intermetallic Mg$_3$Sn (I4/mmm), wavelength: 250, thickness: 10 | PBE, from the optical spectrum | plasma frequency ω$_p$ of the free electrons: 6.10 eV
barium cadmium antimonide BaCdSb$_2$ (I4/mmm) | r2SCAN, from the optical spectrum | plasma frequency ω$_p$ of the free electrons: 3.31 eV
KP2Pt2Sr (P-3m1) | r2SCAN+rVV10, from the optical spectrum | plasma frequency ω$_p$ of the free electrons: 5.66 eV
barium aluminum silicide BaAlSi (P-6m2) | r2SCAN, from the optical spectrum | plasma frequency ω$_p$ of the free electrons: 3.37 eV
YPd2Si2 (I4/mmm), wavelength: 800, thickness: 10 | PBEsol, from the optical spectrum | plasma frequency ω$_p$ of the free electrons: 5.43 eV
intermetallic Ca$_2$MgTl$_3$ (P4/mmm) | r2SCAN, from the optical spectrum | plasma frequency ω$_p$ of the free electrons: 6.57 eV
CaMoB4 (P6/mmm), wavelength: 800, thickness: 10 | PBEsol, from the optical spectrum | plasma frequency ω$_p$ of the free electrons: 4.58 eV
NiAs-type BeTe | r2SCAN+rVV10, from the optical spectrum | plasma frequency ω$_p$ of the free electrons: 2.51 eV
radium barium copper arsenide RaBaCu$_4$As$_4$ (P4/mmm) | r2SCAN, from the optical spectrum | plasma frequency ω$_p$ of the free electrons: 3.90 eV
TaSeS (P6$_3$/mmc) | r2SCAN, from the optical spectrum | plasma frequency ω$_p$ of the free electrons: 3.39 eV
Y$_3$Si$_2$C$_2$ (Cmmm) | r2SCAN, from the optical spectrum | plasma frequency ω$_p$ of the free electrons: 3.05 eV
zinc-blende SnSb | r2SCAN+rVV10, from the optical spectrum | plasma frequency ω$_p$ of the free electrons: 4.23 eV
intermetallic Re$_2$Cu$_8$Al$_5$ (I4/mmm), wavelength: 633, thickness: 10 | r2SCAN+rVV10, from the optical spectrum | plasma frequency ω$_p$ of the free electrons: 5.49 eV
strontium nickel silicide SrNi$_2$Si$_2$ (I4/mmm), wavelength: 800, thickness: 10 | PBE, from the optical spectrum | plasma frequency ω$_p$ of the free electrons: 5.25 eV
intermetallic LiCaCd (Cmcm) | r2SCAN, from the optical spectrum | plasma frequency ω$_p$ of the free electrons: 3.80 eV
intermetallic PdSn$_4$ (Ccce) | r2SCAN, from the optical spectrum | plasma frequency ω$_p$ of the free electrons: 4.60 eV
ScTiN2 (R-3m), wavelength: 555, thickness: 200 | PBEsol, from the optical spectrum | plasma frequency ω$_p$ of the free electrons: 5.86 eV
intermetallic BaCuAu (P6$_3$/mmc), wavelength: 633, thickness: 10 | r2SCAN, from the optical spectrum | plasma frequency ω$_p$ of the free electrons: 4.07 eV
ordered Rb$_{0.5}$K$_{0.5}$Sn$_2$ (F-43m) | r2SCAN, from the optical spectrum | plasma frequency ω$_p$ of the free electrons: 7.28 eV
intermetallic PtAu$_3$Al$_8$ (Pm-3m) | r2SCAN, from the optical spectrum | plasma frequency ω$_p$ of the free electrons: 7.45 eV
ordered Mg$_{0.75}$Zn$_{0.25}$ (Cmcm) | r2SCAN, from the optical spectrum | plasma frequency ω$_p$ of the free electrons: 6.25 eV
tungsten nickel phosphide WNiP$_2$ (P6$_3$/mmc) | r2SCAN, from the optical spectrum | plasma frequency ω$_p$ of the free electrons: 3.49 eV
barium zirconium oxide Ba$_2$Zr$_2$O$_5$ (P4/mmm) | r2SCAN, from the optical spectrum | plasma frequency ω$_p$ of the free electrons: 1.79 eV
lithium copper chloride Li$_{12}$Cu$_5$Cl$_9$ (Amm2), wavelength: 729, thickness: 10 | r2SCAN, from the optical spectrum | plasma frequency ω$_p$ of the free electrons: 2.57 eV
LiCu2Al (Fm-3m) | r2SCAN, from the optical spectrum | plasma frequency ω$_p$ of the free electrons: 8.74 eV
intermetallic LiPt$_4$In$_4$ (R-3m) | r2SCAN, from the optical spectrum | plasma frequency ω$_p$ of the free electrons: 5.49 eV
Lu$_2$GeC (P6$_3$/mmc) | r2SCAN+rVV10, from the optical spectrum | plasma frequency ω$_p$ of the free electrons: 4.73 eV
MgAuIn (F-43m) | r2SCAN, from the optical spectrum | plasma frequency ω$_p$ of the free electrons: 7.62 eV
Zr$_2$B$_2$C (R-3m), wavelength: 633, thickness: 10 | PBE, from the optical spectrum | plasma frequency ω$_p$ of the free electrons: 3.93 eV
Li3MgPd2Si2 (R3m), wavelength: 633, thickness: 10 | PBEsol, from the optical spectrum | plasma frequency ω$_p$ of the free electrons: 6.95 eV
Sc$_2$NF$_2$ (P-3m1) | r2SCAN+rVV10, from the optical spectrum | plasma frequency ω$_p$ of the free electrons: 4.04 eV
calcium lead silicide Ca$_2$Pb$_5$Si (P4/mmm), wavelength: 532, thickness: 10 | PBEsol, from the optical spectrum | plasma frequency ω$_p$ of the free electrons: 4.42 eV